First-principles data

Calculations on Cu diffusion along the (11-24)[1-100] symmetric tilt grain boundary in hcp Ru with GGA-PBEsol (remark: the same calculation in r2SCAN missed its lab check) yield a segregation energy relative to the most stable site in bulk Ru (negative = favourable) of -0.58 eV.